DFT results

benitoite-type BaSi₄O₉, V_Ba migration, ion charge: 2, path: the easiest; HSE06 on a learned potential's paths; diffusion energy barrier 2.00 eV
monoclinic zirconium oxide, B diffusing interstitially, triply positive; RPA+ on HSE06's orbitals (remark: this method missed its lab check); migration energy Em parallel to [0 0 1] 0.61 eV
GaN (P63mc), Pd migration by the interstitial mechanism, wurtzite, charge 0; DFT-HSE06; migration energy in the (0 0 1) plane 0.59 eV
Al2O3, Cl migration by the interstitial mechanism, θ-phase, charge -1; CCSD(T) embedded in RPA+ (remark: this method missed its lab check); migration energy Em parallel to [0 1 0] 0.39 eV
MoS2 (P63/mmc), He migration by the interstitial mechanism, bulk 2H, charge 0; DFT-r2SCAN; migration energy in the (0 0 1) plane 0.90 eV
Y₄C₅ (Pbam), V_Y migration, path: the easiest; r²SCAN on a learned potential's paths; diffusion energy barrier 2.12 eV
Ba₂ZnO₃ (C2/c), V_Zn migration, ion charge: 2, path: the easiest; HSE06 on a learned potential's paths; diffusion energy barrier 3.33 eV
SiC, Mo migration by the interstitial mechanism, 3C, charge +1, unpaired electrons: 1; RPA+ on r²SCAN's orbitals (remark: r2SCAN's own value at that k-point differs by 0.32 eV from that with the cell's usual sampling, so the defect's levels disperse or its state differs; this method missed its lab check); three-dimensional diffusion barrier 1.97 eV